{"compound": "HfF4(100) with one added HfF4 unit", "system": "reaction Hf* + 4 F* + 2 CO(g) → HfF4(CO)2(g) at the added Hf atom (originally bonded to 6 F), 1.52 nm² cell", "method": "RPBE//r²SCAN+rVV10", "remark": "not checked against measurements", "overall reaction energy per removed atom [eV]": -0.27}